Computed values

* NbW2Mo5 intermetallic [I4/mmm, #139], neutral Nb-on-W antisite (NbW), 32-atom supercell: HSE12 density of states within about 0.4 eV of the Fermi level 0.358 states/eV per atom
* potassium copper iridium hydride K2CuIrH6 [P-3m1, #164]: GGA-PBEsol volume 13.6 Å³/atom
* SrPtAgGa2 intermetallic [P4/nmm, #129]: PET-OMat-S (machine-learned potential) volume 21.4 Å³/atom
* IrPdZnSn [I-4m2], neutral Sn vacancy, 32-atom cell: r2SCAN+D3(BJ) density of states within about 0.4 eV of the Fermi level 0.284 states/eV per atom
* ordered Sr0.5Ca0.5Sn3 [R-3m, #166]: PET-MAD-S 1.6 (machine-learned potential) elastic constant C44 13.04 GPa, Poisson's ratio (Hill average) 0.306, longitudinal speed of sound in a polycrystal 2.962 km/s, transverse speed of sound in a polycrystal 1.566 km/s, elastic Debye temperature 170.6 K
* MnCu4In intermetallic [P63mc, #186], (10-10)-oriented surface, 8.4 Å thick film: HSE (remark: doubtful: it includes the strain energy of another functional's geometry) surface energy 1.30 J/m2
* lanthanum nickel zinc oxide La2NiZnO6 [R-3, #148], (11-20)-oriented surface, 5.5 Å thick film: HSE electron affinity 5.63 eV
* ruthenium boride Ru2B3 [P63/mmc, #194], Ge atom occupying a Ru lattice site (GeRu), 1 of 16 replaced: HSE density of states within about 0.4 eV of the Fermi level 0.166 states/eV per atom
* lanthanum tantalum nitride La3Ta2N6 [I4/mmm, #139], (101)-oriented surface, 4.0 Å thick film: HSE work function 2.48 eV
* platinum nickel silicide Pt2Ni12Si7 [P-6, #174], Co atom occupying a Ni lattice site (CoNi) (site 4 of 4), with 8.33% cobalt: GGA-PBEsol density of states within about 0.4 eV of the Fermi level 0.507 states/eV per atom, spin polarisation near the Fermi level -2.13 %, net spin moment of the cell 0.332 μB, largest spin moment on one atom 0.406 μB
* NaPSe3 [C2/m, #12], (010)-oriented surface, 15.3 Å thick film: GAM calculated band gap 1.27 eV
* iridium tin sulfide IrSnS4 [P2/m, #10], sheet, 2-layer slab: rVV10 electron affinity 5.53 eV
* CsAuSe3 [C2/c], (001) surface, 3.5 Å film: HSE calculated smallest direct gap 2.867 eV
* Li2MnTeO6 [C2]: HSE net moment 0.30 μB/atom
* ordered Y3Ta0.5Nb0.5O7 [C2/m, #12], neutral O vacancy (VO) (site 4 of 5), 44-atom supercell: r2SCAN+D3(BJ) net spin moment of the cell 2 μB, largest spin moment on one atom 0.500 μB
* ordered SnPtS2.5Se1.5 [Pm, #6], neutral Se vacancy (VSe) (site 2 of 3), 24-atom supercell: r2SCAN+D3(BJ) mean outward shift of the defect site's first shell of neighbours 0.063 Å, largest shift of a host atom 0.147 Å
* Al2TeSe4 [I4/m, #87], (101)-oriented surface, 9.7 Å thick film: r²SCAN ionization energy 5.91 eV
* Ir3Ni intermetallic [P-6m2, #187], (11-20)-oriented surface, 4.0 Å thick film: BLYP (remark: doubtful: it includes the strain energy of another functional's geometry) surface energy 2.44 J/m2
* Au6GeBi2 [P-3m1, #164]: SCAN+rVV10 (remark: doubtful: it includes the strain energy of another functional's geometry) energy of formation 0.07 eV/atom
* hafnium niobium carbide Hf2NbC3 [P-3m1, #164]: SevenNet-l3i5 (machine-learned potential) bulk modulus 260 GPa
* Ba8Pt5 [Amm2], neutral Ba vacancy (4-fold site), 26-atom cell, Pt-rich: r²SCAN defect formation energy 0.21 eV
* TiNi2Cu intermetallic [Pmmn, #59], (100)-oriented surface, 8.3 Å thick film: GGA-PBEsol work function 4.70 eV
* BaMgAuAg intermetallic [R3m, #160], neutral Ba vacancy (VBa), 32-atom supercell: r²SCAN mean outward shift of the defect site's first shell of neighbours -0.014 Å, largest shift of a host atom 0.252 Å
* CsMg2Zn2As3 [Pmmm], neutral Mg vacancy, 32-atom cell, from the pure elements: GGA-PBEsol defect formation energy 2.65 eV